Simulation summary

formula	space group	functional	remark	result
Mn-Co compound MnCo7	P-6m2	LDA	doubtful	density of states N(E) averaged over approximately EF ± 0.2 eV 1.150 states/eV per atom; DOS spin polarization near EF -9.43 %; G_Hill 143.7 GPa; isotropic Young's modulus in the Voigt–Reuss–Hill (VRH) scheme 363.8 GPa; C11 457.9 GPa; C12 169.5 GPa
lead mercury tin telluride Pb2HgSnTe4	P2/m	WC	-	density of states N(E) averaged over approximately EF ± 0.2 eV 0.202 states/eV per atom